Li2SnGeSe2S2 [Cm]
functional: HSE06
highest zone-centre vibration of the computed cell: 375.5 cm⁻¹

Zr7Mo [P4/mmm, tetragonal]
functional: HSE06
lowest optical phonon at the zone centre (negative if imaginary): -137.7 cm⁻¹

Bi2OS2 [Ibam, orthorhombic], [100]–[001] shear strain: +3%
functional: r2SCAN
remark: without LO-TO splitting
highest zone-center phonon frequency: 449 cm⁻¹

KLiZnTe2 [I-4m2]
functional: WC
volume: 27.7 Å³ per atom

ordered Sr0.25Ca0.75S [P4/mmm, tetragonal], under uniaxial strain of +0.75% in the [110] direction
functional: PBEsol
remark: without LO-TO splitting
highest zone-center phonon frequency: 286 cm⁻¹

Mg2AlGa3O8 [R-3m, rhombohedral], [11-20]–[1-100] shear strain: +4.5%
functional: r2SCAN
remark: without LO-TO splitting
highest zone-center phonon frequency: 719 cm⁻¹

YMo2Si2C [P4/mmm, tetragonal]
functional: PBEsol
volume: 15.3 Å³ per atom

Ca6InGaO2 [Fm-3m, cubic]
functional: N12
density of states within about 0.2 eV of the Fermi level: 0.702 states/eV per atom

Sc2FeCuCo4C2 [I4/mmm, tetragonal], under an applied pressure of 2 GPa
functional: SevenNet-l3i5 (machine-learned potential)
lowest optical phonon at the zone centre (negative if imaginary): -130.5 cm⁻¹

AlBAsSb [Pmm2, orthorhombic]
functional: r2SCAN
longest distance from B to its first shell of neighbours: 2.313 Å

cesium hexafluoroiodate(V) [R-3m, rhombohedral]
functional: r2SCAN
density: 3.905 g/cm³
mean distance to the nearest neighbour: 2.138 Å
lattice constant a: 8.178 Å
lattice constant c: 8.233 Å
mean distance from the F site to its first shell of neighbours: 1.997 Å

ordered In0.2Al0.8Sb [Imm2, orthorhombic]
functional: r2SCAN
static dielectric constant: 12.4

SrTiSb [I4/mmm, tetragonal], (110) in-plane biaxial strain of -0.5%
functional: r2SCAN
lattice constant a: 4.377 Å
lattice constant c: 17.20 Å
density: 5.187 g/cm³
mean distance to the nearest neighbour: 3.021 Å
shortest distance from Sb to its first shell of neighbours: 2.910 Å
longest distance from Sb to its first shell of neighbours: 3.262 Å

beta-Si3N4 [P63/m], +1% uniaxial strain along [0001]
functional: r2SCAN
lattice constant a: 7.592 Å
lattice constant c: 2.935 Å
density: 3.180 g/cm³
mean distance to the nearest neighbour: 1.732 Å
shortest distance from Si to its first shell of neighbours: 1.729 Å
longest distance from Si to its first shell of neighbours: 1.743 Å
experiment: unstrained Si3N4 (β, P63/m): a = 7.595 Å, density = 3.19 g/cm³ (x-ray diffraction)

aluminum antimonide, (110) in-plane biaxial strain of +1.6%
functional: LDA
energy relative to the unstrained cell: 5.066 meV/atom
mean in-plane stress, positive in tension: 1.785 GPa

CsNaSe [P-6m2, hexagonal]
functional: AM05
computed smallest direct gap: 1.742 eV

LaTeF [P63/mmc, hexagonal]
functional: MN12-L
mean electron effective mass: 0.30 electron masses

La4ZnIn [P4/mmm, tetragonal]
functional: PET-MAD-S 1.6 (machine-learned potential)
formation energy: -0.30 eV per atom

scandium oxybromide [C2/m, monoclinic]
functional: HSE06+D3(BJ)
highest zone-centre vibration of the computed cell: 631.7 cm⁻¹

ordered Ge0.75Si0.25 [R3m, rhombohedral], (0001) in-plane biaxial strain of +1%
functional: HSE06
volume: 22.5 Å³ per atom

PdNiF6 [R-3]
functional: r2SCANh
largest spin moment on one atom: 1.781 μB

NaGaAs [C2/m], -3% biaxial strain in the (001) plane, other dimensions held
functional: HSE06
lowest optical phonon at the zone centre (negative if imaginary): 80.09 cm⁻¹

calcium monophosphide [P-62m, hexagonal]
functional: r2SCAN
lattice constant a: 7.635 Å
lattice constant c: 5.727 Å
density: 2.448 g/cm³
mean distance to the nearest neighbour: 2.597 Å

CsK2Cu3As2 [R-3m, rhombohedral]
functional: r2SCAN+rVV10
volume: 25.2 Å³ per atom